DFT results

We ran HSE06 on a C self-interstitial adjacent to a C self-interstitial (C(i)–C(i)) in cubic diamond (carbon) (charge +1, spin 1/2, about C2h symmetry, nucleus: C with 4 C at 1.52 to 1.65 Å, 2.44 Å from the atom with the most spin, mean of 2 alike) and found that its ¹³C isotropic hyperfine parameter a_iso is 9.23 MHz, its ¹³C anisotropic hyperfine parameter b (A∥ = a + 2b) is 1.82 MHz, its net unpaired spin inside the atomic Voronoi polyhedron is 0.010 electrons, its integrated s spin density inside the atomic PAW sphere is 0.001 electrons and its atomic p spin population ρp (PAW sphere) is 0.004 electrons.